calcium dihydride (Fm3̄m, cubic), started as Pbcn / GGA-PBEsol / E − E_rutile: -111.9 meV/atom
rutile-type palladium difluoride, started as Pnnm / RPA@r2SCAN / E − E_rutile: 0.74 meV/atom
lead(IV) oxide (I4₁/amd, tetragonal) / RPA@r2SCAN / E − E_rutile: 82.10 meV/atom
WO2 (I41/amd) / PET-MAD-S 1.6 (machine-learned potential) / E − E_rutile: 144.3 meV/atom